Calculated properties

DD-RSH-CAM gives Li in an interstitial position (Li(i)) in Mg3CdTe4 [P-43m] (alloy with ordered site occupancies) (remark: the guest may have taken a host atom's site; this charge state isn't settled) a distance from the Li atom to its nearest neighbour, Te (charge -1) of 2.65 Å.